Computed values

Mn4Co8Si2AsP (space group P4/mmm, no. 123); r2SCAN; magnetic moment: 1.38 μB/atom
Tl3LuCd4Zn6Mn2Sc2S18 (space group R-3m, no. 166); r2SCAN; largest atomic moment: 4.14 μB; magnetisation: 0.00 T; lead of parallel spins over the best other order: -116 meV per magnetic atom
BaU2O6 (space group Pnma); r2SCAN+U; volume: 17.0 Å³/atom
Sr3NiO4 (space group Pmmm, no. 47); r2SCAN; volume: 14.9 Å³/atom